We ran DFT-r2SCAN on SrZr2O5 (space group Fddd) and found that its density is 5.22 g/cm³, its energy above competing phases is 18 meV/atom and its cohesive energy is 7.06 eV/atom.